NbMoSi4 (space group P4/mmm) | hybrid DFT (HSE06) | lowest Γ-point phonon frequency excluding acoustic modes (imaginary reported as negative): 192.3 1/cm
tetrataenite (NiFe), uniaxial [100] strain of -3% | optPBE-vdW | lowest Γ-point phonon frequency excluding acoustic modes (imaginary reported as negative): 192.6 1/cm
TaPt5 (space group C2/m), biaxially strained by +3% in the (001) plane | DFT (r2SCAN) | lowest Γ-point phonon frequency excluding acoustic modes (imaginary reported as negative): 82.80 1/cm
Y4P3Sb (space group Cmmm), on the lattice of Y4As3Sb | DFT-PBEsol | lowest Γ-point phonon frequency excluding acoustic modes (imaginary reported as negative): 91.55 1/cm
SrBe2As2 (space group I4/mmm) | DFT-PBEsol | lowest Γ-point phonon frequency excluding acoustic modes (imaginary reported as negative): 91.91 1/cm
Hf3Rh6Zn2Ga (space group Immm), at 5 GPa | PET-OMAD-S (machine-learned potential) | lowest Γ-point phonon frequency excluding acoustic modes (imaginary reported as negative): 83.68 1/cm
ScSb2S4Br (space group C2/m) | DFT (r2SCAN) | lowest Γ-point phonon frequency excluding acoustic modes (imaginary reported as negative): 33.61 1/cm
ordered ZnSiP1.5Sb0.5 (space group C2), in the unit cell of Cd2Si2P3Sb | DFT (r2SCAN) | lowest Γ-point phonon frequency excluding acoustic modes (imaginary reported as negative): 83.70 1/cm
ZrO2 (space group P42/nmc), biaxially strained by -2% in the (100) plane | DFT-PBEsol | lowest Γ-point phonon frequency excluding acoustic modes (imaginary reported as negative): 109.9 1/cm | mean κ_lat (T = 300 K): 7.149 W/(m·K) | κ_L perpendicular to c at room temperature: 8.007 W/(m·K) | phonon thermal conductivity along the c-axis at room temperature: 5.434 W/(m·K) | isotopically pure lattice thermal conductivity κ_pure at room temperature, averaged over x, y and z: 7.181 W/(m·K) [experiment: unstrained ZrO2 (P42/nmc): thermal conductivity 2.3 W/(m K) (TZP ceramic); unstrained ZrO2 (tetragonal (Y-TZP), P42/nmc): thermal conductivity 3 W/(m K) (ceramic, yttria-stabilised); unstrained ZrO2 (tetragonal, P42/nmc): thermal conductivity 2.5 W/(m K) (ceramic, 293 K, Y2O3-stabilised (Y-TZP))]
Ru2AlSi (space group Fm-3m) | DFT-PBEsol | lowest Γ-point phonon frequency excluding acoustic modes (imaginary reported as negative): 194.9 1/cm
ordered PbHg2Se1.5S1.5 (space group P1) | DFT-PBEsol | lowest Γ-point phonon frequency excluding acoustic modes (imaginary reported as negative): 16.69 1/cm | mean clamped-ion dielectric constant: 9.917 | static refractive index n(0) averaged over directions: 3.149
RuAu (space group P4/nmm) | DFT-PBEsol | lowest Γ-point phonon frequency excluding acoustic modes (imaginary reported as negative): 66.90 1/cm
ScRh2PtB (space group P4/mmm), in the unit cell of ScRh2NiB | DFT-PBEsol | lowest Γ-point phonon frequency excluding acoustic modes (imaginary reported as negative): -44.68 1/cm
ordered Ga0.8Al0.2As0.2Sb0.8 (space group R3m) | DFT-PBEsol | lowest Γ-point phonon frequency excluding acoustic modes (imaginary reported as negative): 33.19 1/cm | mean κ_lat (T = 300 K): 17.10 W/(m·K) | κ_L perpendicular to c at room temperature: 18.38 W/(m·K) | isotopically pure lattice thermal conductivity κ_pure at room temperature, averaged over x, y and z: 17.39 W/(m·K)
ScCu2GaO4 (space group P-3m1), biaxially strained by +1.5% in the (0001) plane | DFT (r2SCAN) | lowest Γ-point phonon frequency excluding acoustic modes (imaginary reported as negative): 27.91 1/cm | mean κ_lat (T = 300 K): 14.14 W/(m·K) | κ_L perpendicular to c at room temperature: 11.09 W/(m·K) | phonon thermal conductivity along the c-axis at room temperature: 20.26 W/(m·K) | isotopically pure lattice thermal conductivity κ_pure at room temperature, averaged over x, y and z: 14.36 W/(m·K)
NaLu2NbO6 (space group R3) | HSE03+SOC | lowest Γ-point phonon frequency excluding acoustic modes (imaginary reported as negative): 104.7 1/cm
Zr2CoRh (space group P4/mmm) | MACE-MPA-0 (machine-learned potential) | lowest Γ-point phonon frequency excluding acoustic modes (imaginary reported as negative): 86.36 1/cm
ordered Sc0.5In0.5N (space group R3m) | MACE-MPA-0 (machine-learned potential) | lowest Γ-point phonon frequency excluding acoustic modes (imaginary reported as negative): 65.69 1/cm
YAlSi2 (space group P-3m1) | SevenNet-l3i5 (machine-learned potential) | lowest Γ-point phonon frequency excluding acoustic modes (imaginary reported as negative): 80.11 1/cm
CaAgLaGa (space group F-43m) | PET-OMat-S (machine-learned potential) | lowest Γ-point phonon frequency excluding acoustic modes (imaginary reported as negative): 74.38 1/cm
MoRh2 (space group Immm) | MACE-MPA-0 (machine-learned potential) | lowest Γ-point phonon frequency excluding acoustic modes (imaginary reported as negative): 105.6 1/cm
K2CuIrH6 (space group P-3m1) | LDA+SOC | lowest Γ-point phonon frequency excluding acoustic modes (imaginary reported as negative): -41.45 1/cm
RbLi2SeCl (space group I4mm) | PET-OMAD-S (machine-learned potential) | lowest Γ-point phonon frequency excluding acoustic modes (imaginary reported as negative): 63.67 1/cm
TiS (space group P63/mmc), +4.5% shear strain between [11-20] and [1-100] | DFT (LDA) | lowest Γ-point phonon frequency excluding acoustic modes (imaginary reported as negative): 256.8 1/cm